We ran r2SCAN+rVV10 on the removal of one surface atom as GeBr2(g) on Ge(111), H-capped at every top Ge atom, with Br in place of 2.4 H per nm² (1.25 nm² surface cell) (remark: not checked against measurements; an upper bound) and found that its lowest removal energy found among the sites, with any ligands supplied by the surface is 4.89 eV.

When the removal of one surface atom as RhI4(g) on initially bare Rh(100), after adsorbing 10.5 I per nm² (1.15 nm² cell) is calculated with r2SCAN+rVV10 (remark: not checked against measurements; a rebuilt layer, which a real surface needn't reach; an upper bound; r2SCAN+rVV10's magnetism here may be an artefact), the lowest removal energy found among the sites, with any ligands supplied by the surface is 2.72 eV.